| formula | system | functional | remark | shortest Mg-Ru distance from the solute [Å] | shortest Mg-Al distance from the solute [Å] | Bader charge of the Mg solute [e] | Hirshfeld magnetic moment of the Mg solute [μB] | Voronoi volume of the Mg solute [Å³] |
|---|---|---|---|---|---|---|---|---|
| RuAl (CsCl prototype), Σ3 (112)[1-10] symmetric tilt grain boundary, Mg on Al site | site of lowest segregation energy, one solute atom per 0.87 nm² | r²SCAN | the host has moments that may be an artifact | 2.61 | 2.72 | 1.59 | 0.00 | 14.3 |